First-principles data

Crystal  Symmetry  Case  Theory  Remark  Result
Ag2MgSnS4  P-42m  Nd on Ag's site, in the growth that favours it most  r²SCAN with HSE06 band edges  further charges may be stable  formation energy in the +2 charge state with the Fermi level at the valence band maximum 0.39 eV; formation energy in the 0 charge state with the Fermi level at the valence band maximum 2.09 eV
Zn3P2S8  P-4n2  substitutional fluorine impurity at the sulfur site (FS), 8i site, fractional coordinates 0.03, 0.24, 0.37, growth regime where this defect forms most readily  r²SCAN with HSE06 band edges  -  formation energy in the +1 charge state with the Fermi level at the valence band maximum -0.26 eV; formation energy in the 0 charge state with the Fermi level at the valence band maximum 2.02 eV; formation energy in the -1 charge state with the Fermi level at the valence band maximum 3.52 eV
anti-Ruddlesden-Popper Ca4Sb2O  I4/mmm  antimony monovacancy (VSb), under the most favorable growth conditions for the defect  r²SCAN+rVV10 with HSE06 band edges  further charges may be stable  formation energy in the +3 charge state with the Fermi level at the valence band maximum -0.75 eV; formation energy in the +2 charge state with the Fermi level at the valence band maximum -0.93 eV; formation energy in the +1 charge state with the Fermi level at the valence band maximum -0.34 eV; formation energy in the 0 charge state with the Fermi level at the valence band maximum 1.19 eV
rhombohedral LaOF  -  substitutional magnesium impurity at the lanthanum site (MgLa), under the most favorable growth conditions for the defect  r²SCAN with HSE06 band edges  further charges may be stable  formation energy in the 0 charge state with the Fermi level at the valence band maximum 2.79 eV; formation energy in the -1 charge state with the Fermi level at the valence band maximum 4.04 eV